Computed values

Formula & Space group & Functional & Film extinction coefficient at 365 nm & Film RI at 365 nm \\
\hline
hafnium cobalt germanide (HfCoGe) & Pnma & r2SCAN, with independent particles & 2.16 & 2.98 \\